Calculated properties

C₃HfNbTa (I4mm, No. 107) was studied in HSE06, where its cell volume per atom equals 11 Å3/atom.
BiInO₂Y₆ (Fm3̄m, No. 225) was studied in WC, where its density of states within about 0.4 eV of the Fermi energy equals 0.859 states/eV per atom.
PtTa₅ (Cmmm, No. 65) was studied in PET-MAD-S 1.6 (machine-learned potential), where its incompressibility equals 168 GPa.
Within HSE06, B₂Fe₂In (Cmmm, No. 65) (remark: not the ground state) is found to have a calculated energy band gap of 0.0 eV.
Within PET-MAD-S 1.6 (machine-learned potential), BaF₈PbRa₂ (P4/mmm, No. 123) is found to have an incompressibility of 58 GPa.
Cl₅Fr₂OW (I4mm, No. 107) (under 4 GPa) was studied in r2SCAN, where its (V − V0)/V0 equals -17.30 %.
GePtSi (P6̄2m, No. 189) was studied in LDA (VWN), where its calculated energy band gap equals 0.0 eV.
MgNi₂O₃ (C2/m, No. 12) was studied in HSE06, where its cell volume per atom equals 9 Å3/atom.
Within PBEsol, Ca₂H₆Ru (Fm3̄m, No. 225) is found to have an ε(0) of 12.
Ga4P2AsSb (I-42m) was studied in PET-OMAD-S (machine-learned potential), where its lowest zone-center optical phonon frequency (negative if imaginary) equals 80.37 1/cm, its κl,avg (300 K) equals 22.97 W/(m K), its in-plane (⊥ c) lattice thermal conductivity at room temperature equals 24.41 W/(m K), its lattice contribution to the c-axis thermal conductivity at room temperature equals 20.09 W/(m K) and its direction-averaged lattice contribution to the thermal conductivity at room temperature with every element isotopically pure equals 23.43 W/(m K).
MgSTe₄Zn₄ (I4̄, No. 82) was studied in revTPSS, where its calculated energy band gap equals 1.6 eV.
Br₆F₃Lu₂Y (C2/m, No. 12) (ε_[001] = +0.5%, uniaxial) was studied in rVV10, where its cell volume per atom equals 28 Å3/atom.
Within HSE06+D3(BJ), CSe₂TaV (P3m1, No. 156) is found to have a lowest zone-center optical phonon frequency (negative if imaginary) of 117.4 1/cm.
Ge₃Hg₄Se₄Si (Cm, No. 8) was studied in LDA (remark: doubtful: it includes the strain energy of another functional's geometry), where its ΔH_mix relative to HgGeSe (Pmn21) and HgSiSe (Pmn21) equals -2.627 meV per atom.
Within SOGGA, O₆ScSr₂Ta (P4/mmm, No. 123) (remark: doubtful) is found to have a harmonic mean of the directional hole effective masses of 0.756 mₑ.
Within MACE-MPA-0 (machine-learned potential), AgTi₄Zn (P4/mmm, No. 123) (remark: doubtful: it relaxed to a cell whose proportions differ from the given one's by over 8%) is found to have an E_f of -0.1 eV/atom.